formula; symmetry; case; functional; remark; result
amorphous In-Ga-Zn oxide (In:Ga:Zn = 3:2:1); -; "O atom (bonded to 2 In and 1 Ga; to 3 In and 1 Ga without the defect; 2.89 Å from the defect) at interstitial H (charge +1; as a hydroxyl; nearest metals Ga at 2.4 Å, In at 2.5 Å, In at 2.8 Å, In at 2.9 Å and In at 3.0 Å)"; LAK on r2SCAN geometries; "such values missed their lab check; a learned potential made the glass"; ¹⁷O quadrupolar coupling constant C_Q 4.25 MHz
amorphous InZnO_x (In/Zn = 1/2); -; Zn atom (bonded to 4 O at 1.95 to 2.03 Å), pristine, quenched model 5; LAK on r2SCAN geometries; "such values missed their lab check; a learned potential made the glass"; nuclear quadrupole coupling constant C_Q of ⁶⁷Zn 23.0 MHz
Al; Fm-3m; kink in the B step (close-packed, with a triangular microfacet) on the (111) surface, unreconstructed, from the vicinal (9 11 5) surface with kinks 7.1 Å apart and terraces 8.2 Å wide, for the Al atom with 8 neighbours within 3.41 Å; PBEsol; -; "outward relaxation perpendicular to the vicinal surface relative to the bulk-terminated position 0.00 Å; mean signed deviation of bond lengths from their bulk values -0.3 %"
hydroxylated m-HfO2(-111) with 2.3 terminal OH, 2.3 bridging OH and 2.3 H2O per nm²; -; "surface O atom (bonded to H and Hf, and to Mo of the adsorbate; accepting an H bond from O; 0.3 Å below the adsorbate-free surface's top heavy atom) beside intact adsorbed MoF6, adsorption density 0.76 nm⁻²"; r2SCAN+rVV10; a bond of the surface opens; "O-H bond distance 0.97 Å; O-Hf bond distance 2.28 Å; length of the O-Mo bond to the adsorbed species 2.08 Å; hydrogen-bond distance to the H of the donor O–H group 1.93 Å"